Calculated properties

Calculations on F$_2$ on α-quartz SiO$_2$(0001) with 9.7 geminal silanols per nm² (associative (non-dissociative) adsorption at 0.70 nm⁻²) with ωB97M-V//r2SCAN+rVV10 (remark: the same calculation in r2SCAN+rVV10 missed its lab check; at best metastable, as a reacted form is lower in r2SCAN+rVV10) yield an adsorption energy (negative if bound) of -0.10 eV.
With RPBE//rev-vdW-DF2, we obtain for AlF adsorbed on the Mo(321) surface (remark: the same calculation in rev-vdW-DF2 missed its lab check) an adsorption energy (negative if bound) of -2.76 eV and a formation energy (against Al(s), HF(g) and H2(g)) of -2.71 eV.